4H-SiC (space group P63mc), interstitial Ni, 4H polytype, neutral, averaged over directions; HSE06 (partly with r2SCAN force constants) + T-matrix and Boltzmann transport (remark: the same calculation in r2SCAN missed its lab check; rough, as it's largely extrapolated to long waves; from a small supercell, whose images affect the defect strongly); κ_L at 300 K with 1 × 10²¹ defects/cm³ 79.1 W/(m K)
C (space group Fd-3m), Sn on C's site, neutral; PBEsol (partly with r2SCAN force constants) + T-matrix and Boltzmann transport (remark: the same calculation in r2SCAN missed its lab check; rough, as it's largely extrapolated to long waves; from a small supercell, whose images affect the defect strongly); κ_L at 300 K with 1 × 10²¹ defects/cm³ 112 W/(m K)
zinc-blende BP (space group F-43m, No. 216), substitutional Y on the B site, neutral charge state, relaxed off-site Y configuration; HSE06 (partly with r2SCAN force constants) + T-matrix and Boltzmann transport (remark: the same calculation in r2SCAN missed its lab check; may not be converged in the phonon mesh; from a small supercell, whose images affect the defect strongly); lattice thermal conductivity (LTC) with 1 × 10^17 defects/cm^3 at T = 300 K 529 W/(m K); phononic thermal conductivity at 300 K with 1 × 10¹⁸ defects per cubic centimeter 488 W/(m K); k_L (300 K, defect conc. 1e19 cm⁻³) 324 W/(m K); κ_ph (T = 300 K, N_def = 1 × 10²⁰ cm⁻³) 117 W/(m K)
wurtzite GaN (space group P6₃mc, No. 186); PBEsol (partly with r2SCAN force constants) + Boltzmann transport (3- and 4-phonon and isotope scattering) (remark: only informally compared with measurements); in-plane (⊥ c) lattice thermal conductivity at 300 K 225 W/(m K); lattice contribution to the thermal conductivity in the c direction at 300 K 223 W/(m K); vs experiment: thermal conductivity 200 W/(m K) (along c)
zinc-blende BAs, H interstitial, neutral charge state, 1 unpaired electron, defect concentration 1 × 10²⁰ cm⁻³; r2SCAN + T-matrix and Boltzmann transport (remark: this method missed its lab check; leaves out scattering by the defect's spin or reorientation; rough, as an atom is too loosely held to be harmonic); phonon thermal conductivity at 300 K with mean free paths limited to 20 nm by boundary scattering 19.9 W/(m K); phonon thermal conductivity at 300 K with mean free paths limited to 100 nm by boundary scattering 57.8 W/(m K); phonon thermal conductivity at 300 K with mean free paths limited to 1000 nm by boundary scattering 122 W/(m K)
zinc-blende GeSi, substitutional Ca on the Si site, modeled as ordered, uncharged defect, with off-centering of the calcium atom; r2SCAN + T-matrix and Boltzmann transport (remark: this method missed its lab check; rough, as it's largely extrapolated to long waves; rough, as its electronic state depends on the k-points; the real, disordered material conducts heat much less well; rough, as an atom is too loosely held to be harmonic; sensitive to a small gap between the defect's levels); κ_L at 300 K with 1 × 10²¹ defects/cm³ 9.36 W/(m K)
monoclinic HfO2 (space group P21/c), In on Hf's site, charge -1, no free-carrier scattering, 1e20 defects/cm³, averaged over directions; PBEsol (partly with r2SCAN force constants) + T-matrix and Boltzmann transport (remark: the same calculation in r2SCAN missed its lab check on dopants that give free carriers; the defect's scattering is probably a little low; the host's anharmonic force constants fit less well than usual); phonon thermal conductivity at 300 K with mean free paths limited to 20 nm by boundary scattering 5.16 W/(m K); phonon thermal conductivity at 300 K with mean free paths limited to 100 nm by boundary scattering 8.05 W/(m K); phonon thermal conductivity at 300 K with mean free paths limited to 1000 nm by boundary scattering 11.1 W/(m K)
rhombohedral ZnInGaO₄ (space group R3m, No. 160), Ga vacancy, ordered structure, charge state -3, phonon-carrier scattering neglected, directionally averaged; r2SCAN + T-matrix and Boltzmann transport (remark: this method missed its lab check on dopants that give free carriers; the defect's scattering is probably a little low; the real, disordered material conducts heat much less well; a lower structure may have been missed; this charge state may not be the stable one); lattice thermal conductivity (LTC) with 1 × 10^17 defects/cm^3 at T = 300 K 24.7 W/(m K); phononic thermal conductivity at 300 K with 1 × 10¹⁸ defects per cubic centimeter 24.6 W/(m K); k_L (300 K, defect conc. 1e19 cm⁻³) 23.3 W/(m K); κ_ph (T = 300 K, N_def = 1 × 10²⁰ cm⁻³) 17.2 W/(m K); κ_L at 300 K with 1 × 10²¹ defects/cm³ 8.24 W/(m K)
α-Al2O3 (space group R-3c), Mo on Al's site, charge +3, no free-carrier scattering, averaged over directions; r2SCAN + T-matrix and Boltzmann transport (remark: this method missed its lab check on dopants that give free carriers; the defect's scattering is probably a little low; may not be converged in the phonon mesh); lattice thermal conductivity (LTC) with 1 × 10^17 defects/cm^3 at T = 300 K 39.5 W/(m K); phononic thermal conductivity at 300 K with 1 × 10¹⁸ defects per cubic centimeter 39.2 W/(m K); k_L (300 K, defect conc. 1e19 cm⁻³) 36.9 W/(m K); κ_ph (T = 300 K, N_def = 1 × 10²⁰ cm⁻³) 26.2 W/(m K); κ_L at 300 K with 1 × 10²¹ defects/cm³ 12.1 W/(m K)
zinc-blende GaP, substitutional Ti on the Ga site, net charge +1 per defect, number density 1 x 10^20/cm^3, scattering by free charge carriers excluded; r2SCAN + T-matrix and Boltzmann transport (remark: this method missed its lab check on dopants that give free carriers; the defect's scattering is probably a little low); lattice thermal conductivity at 300 K with defect scattering from force-constant changes only 50.2 W/(m K)
zinc-blende GaAs (space group F-43m), interstitial F, charge -1, no free-carrier scattering, 1e20 defects/cm³; PBEsol (partly with r2SCAN force constants) + T-matrix and Boltzmann transport (remark: the same calculation in r2SCAN missed its lab check on dopants that give free carriers; the defect's scattering is probably a little low); phonon thermal conductivity at 300 K including only the defect's force-constant perturbation and not its mass 21.8 W/(m K)
zinc-blende InP (space group F-43m), vacancy on P's site, charge +1, no free-carrier scattering; HSE06 (partly with r2SCAN force constants) + T-matrix and Boltzmann transport (remark: the same calculation in r2SCAN missed its lab check on dopants that give free carriers; the defect's scattering is probably a little low; a lower structure may have been missed; this charge state may not be the stable one); lattice thermal conductivity (LTC) with 1 × 10^17 defects/cm^3 at T = 300 K 69.8 W/(m K); phononic thermal conductivity at 300 K with 1 × 10¹⁸ defects per cubic centimeter 59.3 W/(m K); k_L (300 K, defect conc. 1e19 cm⁻³) 35.7 W/(m K); κ_ph (T = 300 K, N_def = 1 × 10²⁰ cm⁻³) 15.3 W/(m K)
cubic BN, substitutional Zn on the B site, charge state +1, 2 unpaired electrons, free-carrier scattering neglected; PBEsol (partly with r2SCAN force constants) + T-matrix and Boltzmann transport (remark: the same calculation in r2SCAN missed its lab check on dopants that give free carriers; the defect's scattering is probably a little low; leaves out scattering by the defect's spin or reorientation; rough, as its spin state depends on the k-points); lattice thermal conductivity (LTC) with 1 × 10^17 defects/cm^3 at T = 300 K 863 W/(m K); phononic thermal conductivity at 300 K with 1 × 10¹⁸ defects per cubic centimeter 822 W/(m K); k_L (300 K, defect conc. 1e19 cm⁻³) 648 W/(m K); κ_ph (T = 300 K, N_def = 1 × 10²⁰ cm⁻³) 311 W/(m K); κ_L at 300 K with 1 × 10²¹ defects/cm³ 91.3 W/(m K)
β-Ga₂O₃, substitutional In on the Ga site, oct. Ga site, uncharged, defect conc. 1E20/cm³, direction-averaged; HSE06 (partly with r2SCAN force constants) + T-matrix and Boltzmann transport (remark: the same calculation in r2SCAN missed its lab check); phonon thermal conductivity at 300 K with mean free paths limited to 20 nm by boundary scattering 5.33 W/(m K); phonon thermal conductivity at 300 K with mean free paths limited to 100 nm by boundary scattering 8.36 W/(m K); phonon thermal conductivity at 300 K with mean free paths limited to 1000 nm by boundary scattering 12.4 W/(m K)
B1 MgO, substitutional As on the O site, defect charge +1, spin moment 2 μ_B, concentration 1·10²⁰ cm⁻³, neglecting scattering by free electrons and holes; r2SCAN + T-matrix and Boltzmann transport (remark: this method missed its lab check on dopants that give free carriers; the defect's scattering is probably a little low; leaves out scattering by the defect's spin or reorientation); lattice thermal conductivity at 300 K with defect scattering from force-constant changes only 34.1 W/(m K)
diamond-cubic Ge (space group Fd-3m), In on Ge's site, charge -1, no free-carrier scattering; r2SCAN + T-matrix and Boltzmann transport (remark: this method missed its lab check on dopants that give free carriers); lattice thermal conductivity (LTC) with 1 × 10^17 defects/cm^3 at T = 300 K 60.3 W/(m K); phononic thermal conductivity at 300 K with 1 × 10¹⁸ defects per cubic centimeter 59.9 W/(m K); k_L (300 K, defect conc. 1e19 cm⁻³) 56.4 W/(m K); κ_ph (T = 300 K, N_def = 1 × 10²⁰ cm⁻³) 43.6 W/(m K); κ_L at 300 K with 1 × 10²¹ defects/cm³ 24.0 W/(m K)